YScAl2N4 (space group I-4m2); v2-sregTM; theoretical bandgap energy 1.13 eV
hexagonal MgPtGa (space group #194); r2SCAN; heat of formation -0.74 eV atom⁻¹
In2Al4As5P (space group P3m1), on the lattice of Ga2Al4As5P; r2SCAN; theoretical minimum direct band gap 1.719 eV
U2N3 (space group P-3m1); PBEsol (remark: doubtful); maximum spin magnetic moment on a single atom 1.107 μ_B
tetragonal SrEuAg₄Sn₄ (space group #99); PBEsol; degree of spin polarisation around EF 52.43 %; maximum spin magnetic moment on a single atom 6.560 μ_B
tetragonal PtPd₂Al (space group #123), with the lattice vectors of PtPd₂In; r2SCAN; avg. NN distance rNN 2.825 Å; average Al-site bond length (12 nearest neighbors) 2.835 Å
triclinic C₅H₆N₂O₅ (space group #2), ε_biax = +1.2% in the (001) plane; r²SCAN+rVV10; directional harmonic mean hole mass ⟨1/mh*⟩⁻¹ 2.118 mₑ
Nb3In (space group Pm-3n), +0.75% uniaxial strain along [110]; MS1; electronic density of states near the Fermi level (within about 0.2 eV) 1.442 states/eV per atom
monoclinic InP₃N₄ (space group #8); SevenNet-0 (machine-learned potential) (remark: doubtful: it relaxed to a cell whose proportions differ from the given one's by over 8%); heat of formation 0.01 eV atom⁻¹
trigonal SnSeO (space group #144), ε_biax = +1% in the (0001) plane; MACE-MPA-0+D3(BJ) (machine-learned potential); V/N 24.8 A^3/atom
orthorhombic HfNb₂Mo (space group #71); HSE06; electronic density of states near the Fermi level (within about 0.2 eV) 0.846 states/eV per atom; Fermi velocity averaged over the Fermi surface 5.082 10⁵ m/s
monoclinic C₄H₁₂Ag₂N₄O₈Pt (space group #14), under 2 GPa; rVV10; theoretical bandgap energy 0.85 eV
trigonal Ti₂N₂Se (space group #164); r2SCAN; elastic stiffness constant C33 257.8 GPa; elastic stiffness constant C44 84.44 GPa; ν_VRH 0.300; polycrystalline longitudinal sound velocity 7.097 km/s; shear sound speed (polycrystalline) 3.792 km/s; θD^el 538.6 K
CuPd6Sb2 (space group P-62m); PET-OMat-S (machine-learned potential); elastic stiffness constant C44 48.53 GPa; ν_VRH 0.396; polycrystalline longitudinal sound velocity 4.008 km/s; shear sound speed (polycrystalline) 1.663 km/s; θD^el 219.6 K
hexagonal CsHgNO₃Cl₂ (space group #194), ε_biax = +0.5% in the (101̄0) plane; PBEsol; V/N 21.8 A^3/atom
tetragonal AgLiCdSiS₄ (space group #82); BLYP; theoretical bandgap energy 1.54 eV
trigonal LaTiNi₂Ge₂ (space group #164), ε_biax = +1% in the (0001) plane; r2SCAN; strain component in the direction normal to (0001) -0.730 %
trigonal LiCrTe₂ (space group #164); PET-OMat-S (machine-learned potential); compression modulus 43 GPa
cubic Au₁₂Zn₃Cu (space group #229), ε_biax = +2.4% in the (001) plane; PET-OMAD-S (machine-learned potential); V/N 16.2 A^3/atom
tetragonal ordered Zr₀.₅Ti₀.₅O₂ (space group #113), -1% [001] uniaxial strain; rigid-ion Morse (force field); V/N 11.6 A^3/atom
RbCaSbCl6 (space group P312); r2SCAN; heat of formation -1.86 eV atom⁻¹
hexagonal MoS₂ (space group #187); HSE06+D3; unit-cell edge length a 3.134 Å; c 19.22 Å; calculated density 4.877 g/cm^3; avg. NN distance rNN 2.381 Å; minimum distance from Mo to its nearest neighbors 2.381 Å; longest center-to-vertex distance in the Mo coordination polyhedron 2.381 Å; vs lab value: MoS2 (molybdenite, P63/mmc): density = 5.06 g/cm³
TiPtNi2Al4 (space group R3m); HSE06; theoretical bandgap energy 0.00 eV
tetragonal ordered Sr₀.₅Ca₀.₅RuO₃ (space group #123); r2SCAN; calculated density 5.871 g/cm^3; avg. NN distance rNN 2.120 Å; unit-cell edge length a 5.538 Å; c 3.927 Å; average Ru-site bond length (6 nearest neighbors) 1.960 Å
trigonal CuZrF₆ (space group #147); PBEsol+DMFT; max. long-lived d moment (PM state) 0.967 μ_B; largest instantaneous d-shell magnetic moment 0.984 μ_B
SnMgSSe, 2D sheet, biaxially strained in plane by +0.75%; HSE06; theoretical minimum direct band gap 2.333 eV
Al2PSb (space group P3m1), on the lattice of Ga2PSb; PET-MAD-S 1.6 (machine-learned potential); elastic stiffness constant C44 29.06 GPa; ν_VRH 0.284; polycrystalline longitudinal sound velocity 5.663 km/s; shear sound speed (polycrystalline) 3.110 km/s; θD^el 355.7 K
NiPt5Cu4 (space group P4/mmm); HSE06; V/N 13.6 A^3/atom
tetragonal V₃MoC₄ (space group #139); HISS; electronic density of states near the Fermi level (within about 0.4 eV) 0.412 states/eV per atom
orthorhombic CrCu₃Al₂ (space group #65); PBEsol; V/N 12.9 A^3/atom
Co3Si (space group Cmcm); PBEsol; electronic density of states near the Fermi level (within about 0.2 eV) 0.682 states/eV per atom; degree of spin polarisation around EF -33.48 %; G_Hill 129.8 GPa; modulus of elasticity (Hill average) 332.2 GPa; maximum spin magnetic moment on a single atom 1.588 μ_B; ν_VRH 0.279
rhombohedral ordered MgS₀.₂Se₀.₂Te₀.₆ (space group #160), -2.4% [11̄00] uniaxial strain; HSE06; V/N 29.5 A^3/atom